Calculated properties

V4Au in I4/m, #87 (on the lattice of Ta4Au) was studied in r²SCAN, where its lowest ω_opt(Γ) (< 0 if imaginary) equals 70.49 cm^-1.
Within GGA-PBEsol, Sr2Cu2Zn in Immm is found to have a lowest ω_opt(Γ) (< 0 if imaginary) of 82.46 cm^-1.
Within PET-OMat-S (machine-learned potential), Cd2GaPN4 in Pmn21, #31 (on the lattice of Cd2InPN4) is found to have a lowest ω_opt(Γ) (< 0 if imaginary) of 73.66 cm^-1.
Mg2PbS3 in P-3m1, #164 (-1% biaxial strain in the (0001) plane) was studied in r²SCAN, where its lowest ω_opt(Γ) (< 0 if imaginary) equals 70.37 cm^-1, its lattice thermal conductivity (κ_xx + κ_yy + κ_zz)/3 at 300 K equals 2.487 W/m·K, its in-plane (⊥ c) lattice thermal conductivity at 300 K equals 2.597 W/m·K, its c-axis lattice thermal conductivity at 300 K equals 2.268 W/m·K and its mean phonon thermal conductivity κ_ph at 300 K, excluding phonon-isotope scattering equals 2.503 W/m·K.